DFT results

DFT (r2SCAN) run on Ta₄Ir₅Ga (space group Pmmm, No. 47) finished: ε″ (interband, 3 eV) = 23, ε″ (interband, 5 eV) = 14